First-principles data

r2SCAN run on W2Ir3B5 in Imm2 finished: optical reflectivity R at 450 nm = 50 %, optical reflectivity R at 550 nm = 53 %, optical reflectivity R at 633 nm = 53 %, optical reflectivity R at 650 nm = 54 %
r2SCAN run on TaNb14Sb in P4/mmm finished: number of electrons in occupied 5d states per Ta atom = 3.9, band center ε_5d − E_F of occupied Ta states = -1.75 eV, number of electrons in occupied 4d states per Nb atom = 4.3, band center ε_4d − E_F of occupied Nb states = -1.72 eV, number of electrons in occupied 5s states per Sb atom = 1.4, band center ε_5s − E_F of occupied Sb states = -10.79 eV
HSE06 run on monoclinic BiCrF5 in C2/c finished: magnitude of the largest Cr magnetic moment within atomic spheres = 3.11 Bohr magnetons
r2SCAN run on orthorhombic BaAuSF in Cmme finished: number of electrons in occupied 2p states per F atom = 5.7, normalized first moment of the occupied F 2p projected density of states about the VBM = -5.23 eV
r2SCAN+rVV10 run on orthorhombic Ba2AuInTe5 in Cmc21 finished: avg. Bader vol. (Ba) = 29.0 Å3, avg. Bader vol. (Au) = 28.2 Å3, avg. Bader vol. (In) = 23.1 Å3, avg. Bader vol. (Te) = 42.0 Å3
r2SCAN+rVV10 run on monoclinic Al2Te3 in Cc finished: avg. Bader vol. (Al) = 8.7 Å3, avg. Bader vol. (Te) = 47.1 Å3
r2SCAN run on TiWC in P21/c finished: ρλ along the worst axis = 25.8 ×10⁻¹⁶ Ω m²
HSE06 run on LaCuO3 in Pnma finished: magnitude of the largest Cu magnetic moment within atomic spheres = 0.99 Bohr magnetons